Computed values

tetragonal ordered MgSn0.5Si0.5N2 (I-4) by PBE => effective mass of electrons 0.25 mₑ
trigonal TiWCN (P3m1) by PET-MAD-S 1.6 (machine-learned potential) => compression modulus 266 GPa
rhombohedral ordered AlP0.5As0.5 (R3m), point defect Zn_Al (next to 4 As), 1 in 16 by PBE (remark: doubtful: the moment doesn't fit the electron count, so bands are partly filled on this k-mesh) => net μ_spin per cell 0.555 μB, maximum atom-resolved spin moment 0.057 μB
CoSi2 (R-3m), Au substituting for Co, under -1% of biaxial strain in the (111) plane, 1 in 8 by PBEsol => length of lattice vector a 3.719 angstrom, c 9.502 angstrom, average of the 8 shortest interatomic distances from the doping site 2.478 angstrom, volumetric strain based on volume per atom 2.401 %